compound, system, functional, remark, energy relative to the bulk rutile (P42/mnm) phase and free H2O at 0 K [meV per cation], energy of the crystal that it was cut from relative to the bulk rutile (P42/mnm) phase [meV per cation]
a free-standing (001) film of 6 cation layers cut from anatase (I41/amd) TiO2, "2×2 cell, with 1 H2O taken up on each face per 57 Å² cell", LDA on r2SCAN+rVV10 geometries, not checked against measurements; these methods wrongly put other TiO2 phases below rutile, 214.5, -35.8